Simulation summary

compound & case & method & remark & gallium-69 contact hyperfine constant [MHz] & axial hyperfine coupling constant b of ⁶⁹Ga (with A∥ = a + 2b) [MHz] \\
\hline
gallium(III) nitride (GaN) & V$_\text{N}$-Mn$_\text{Ga}$, charge 0, spin 5/2, about Cs symmetry, nucleus: Ga with 4 N at 1.92 to 1.97 Å, 3.25 Å from the atom with the most spin, mean of 2 alike & r²SCAN on HSE06 geometries & the isotropic part lacks core polarization; in a test radical the isotropic part was over 25% off the all-electron value & 9.70 & 0.69 \\